CdGa₂SiO₆ in #164, neutral antisite Si on the Ga sublattice, 40 atoms per supercell, pure elements as reference by r2SCAN-L (remark: doubtful: it includes the strain energy of another functional's geometry) → formation energy -1.1 eV
Pt₃Cu in #12, neutral N interstitial, 36-site supercell, μ_Pt at the Pt-rich limit by r2SCAN+D3(BJ) → formation energy 2.6 eV
ordered GeS₀.₂₅Se₀.₇₅ in #6, neutral Se self-interstitial, 32 atoms per supercell, pure elements as reference by PET-OMat-S (machine-learned potential) (remark: doubtful: it includes the strain energy of another functional's geometry) → formation energy 1.7 eV
ZrCu₄Al₈ in #71, neutral C interstitial, 26 atoms per supercell, pure elements as reference by PET-OMAD-S (machine-learned potential) → formation energy 0.9 eV
Sc₄PdAg₃ in #123, neutral Sc vacancy (8-fold site), 32 atoms per supercell, pure elements as reference by MS-B86bl (remark: doubtful: it includes the strain energy of another functional's geometry) → formation energy 2.1 eV
Sc2Se3 in R-3, neutral Sc interstitial, 40-atom cell, Sc-rich by r²SCAN → formation energy -1.7 eV
Ti₅NbC₂N₄ in #156, neutral Ti vacancy (site 5 of 5), 48 atoms per supercell, pure elements as reference by PET-OMAD-S (machine-learned potential) → formation energy 6.3 eV
LaZr₂NbO₈ in #5, neutral Zr vacancy (8-fold site), 24 atoms per supercell, pure elements as reference by MACE-MPA-0+D3(BJ) (machine-learned potential) → formation energy 13.8 eV
Ga4PAsSb2 in Amm2, neutral P interstitial, 32-atom cell, from the pure elements by GGA-PBEsol → formation energy 1.8 eV
BaPdRhGe₂ in #119, neutral antisite Ge on the Rh sublattice, 25 atoms per supercell, pure elements as reference by GGA-PBEsol → formation energy 1.3 eV
Ag₃ZnAl₆ in #164, neutral antisite Ag on the Zn sublattice, 40 atoms per supercell, pure elements as reference by r²SCAN → formation energy -0.1 eV
TiNbWAl₉ in #8, neutral Al vacancy (next to 8 Al, 3 Ti and 1 W), 36 atoms per supercell, pure elements as reference by TM (remark: doubtful: it includes the strain energy of another functional's geometry) → formation energy 2.5 eV
Ga₆AlP₄As₃ in #44, neutral Ga vacancy (site 5 of 6), 28 atoms per supercell, pure elements as reference by SevenNet-0 (machine-learned potential) → formation energy 2.5 eV
La₂Rh₃ZnP₄ in #115, neutral P vacancy (site 2 of 3), 30 atoms per supercell, pure elements as reference by MS-B86bl (remark: doubtful: it includes the strain energy of another functional's geometry) → formation energy 1.9 eV
Sr2Pd4GeAs3 in P-4m2, neutral Pd vacancy (site 1 of 3), 30-atom cell, from the pure elements by GGA-PBEsol (remark: doubtful: it relaxed to a cell whose proportions differ from the given one's by over 8%) → formation energy 1.2 eV
MgAu₅Bi in #123, neutral antisite Au on the Bi sublattice, 28 atoms per supercell, pure elements as reference by PET-MAD-S 1.6 (machine-learned potential) → formation energy 0.3 eV
SrLa5In6 in Immm, neutral In interstitial, 24-atom cell, from the pure elements by BLYP (remark: doubtful: it includes the strain energy of another functional's geometry) → formation energy 2.2 eV
Ca₆Pd₂Ge in #157, neutral antisite Ca on the Pd sublattice, 27 atoms per supercell, pure elements as reference by GGA-PBEsol → formation energy 2.4 eV
Hf₃VS₈ in #10, neutral S vacancy (site 3 of 4), 24 atoms per supercell, pure elements as reference by r²SCAN (remark: doubtful: it includes the strain energy of another functional's geometry) → formation energy 3.8 eV
Y8C3Se4O in R-3m, neutral Se interstitial, 32-atom cell, from the pure elements by HSE (remark: doubtful: it includes the strain energy of another functional's geometry) → formation energy 0.0 eV
Mg₄Zn₄S₇Se in #6, neutral S vacancy (site 6 of 7), 32 atoms per supercell, pure elements as reference by HSE → formation energy 4.3 eV
Sb₂SeTe₂ in #2, neutral antisite Sb on the Te sublattice (site 1 of 3), 30 atoms per supercell, pure elements as reference by HSE06+D3(BJ) (remark: doubtful: it includes the strain energy of another functional's geometry) → formation energy 1.0 eV
ordered Hf₁.₅Zr₀.₅N in #12, neutral Zr vacancy, 36 atoms per supercell, pure elements as reference by rev-vdW-DF2 (remark: doubtful: it includes the strain energy of another functional's geometry) → formation energy 3.9 eV
Sr₂InSbO₆ in #12, neutral Sr vacancy, 30 atoms per supercell, pure elements as reference by r2SCAN+D4 (remark: doubtful: it includes the strain energy of another functional's geometry) → formation energy 10.3 eV